Formula  Space group  System  Theory  Remark  Result
BaPt4Si4  No. 87  (100) facet, 16.9 Å slab  HSE06  doubtful: it includes the strain energy of another functional's geometry  surface energy 1.30 J/m2
KHS (potassium hydrogen sulfide)  No. 63  Sb_S, 1-in-8 replacement  GGA-PBEsol  -  calculated widest gap near the Fermi level 1.823 eV; calculated gap between filled and empty levels 0.082 eV
CrOs5V6  No. 71  -  PET-OMat-S (machine-learned potential)  -  formation energy -0.28 eV/atom
AuCs5O2Se  No. 123  Au_Se (q = 0), supercell of 36 atoms  GGA-PBEsol  -  net spin moment of the cell 0.994 μB; largest spin moment on one atom 0.071 μB
BFe6GeSi  No. 174  -  r²SCAN  -  formation energy -0.19 eV/atom
RuCu5  Pm  -  r²SCAN  -  bulk modulus 184 GPa
CaGeIr2Ti  No. 119  V_Ir (q = 0), 25 atoms per supercell, pure elements as reference  optB88-vdW  doubtful: it includes the strain energy of another functional's geometry  formation energy 2.21 eV
V5Mn6Al  Immm  -  r²SCAN  doubtful  lattice constant a 4.223 Å; lattice constant b 5.973 Å; lattice constant c 12.67 Å
Bi2MnS4  No. 141  Fe_Mn, 1-in-4 replacement  GGA-PBEsol  -  calculated widest gap near the Fermi level 0.651 eV; calculated gap between filled and empty levels 0.000 eV
AlHf3N  No. 63  -  MS-PBEl  -  volume 16.6 Å³/atom
CuIr2O6  No. 136  (100) facet, 8.9 Å slab  r²SCAN  -  work function 6.77 eV
FeMn2Ni3Pd3  No. 155  -  r²SCAN  not the ground state  magnetic moment 1.51 μB/atom